Q: What does r2SCAN (Freysoldt) give for a vacancy on a four-coordinated site in the polar phase of HfO2 for Δμ(O) = −4.13 eV?
A: The relaxation energy E_rel of the first electron is 1.16 eV and the binding energy E_bind is 0.000 eV.